An O atom (bonded to 3 Ga; 3.58 Å from the defect) at an O vacancy holding two H (charge 0; as two H on metals; the missing O was bonded to 3 Ga; nearest metals Ga at 1.8 Å, Ga at 2.0 Å, Ga at 2.4 Å, Ga at 2.8 Å and Zn at 3.2 Å) in amorphous indium gallium zinc oxide with an atomic ratio of In:Ga:Zn = 1:4:1 was studied in r²SCAN (remark: not checked against measurements; a learned potential made the glass; with the core hole its sign may differ), where its initial-state O 1s core-level binding energy shift relative to the O average in the defect-free film equals 0.16 eV and its change in the atom's initial-state O 1s binding energy on introducing the defect equals 0.05 eV.